{"compound": "Sn(100)/CaMoO4(112)", "method": "r2SCAN+rVV10", "remark": "this method failed a lab check: a work of adhesion's change between two substrates", "work of separation [J/m²]": 0.38, "work of adhesion (at most twice the metal's surface energy) [J/m²]": 0.38, "contact angle [degrees]": 111}
{"compound": "Pb2O3(100)/CoAl2O4(110) stack", "method": "r2SCAN+rVV10", "work of separation [J/m²]": 1.29, "shortest distance across [Å]": 1.79, "interface dipole [eV]": -1.03}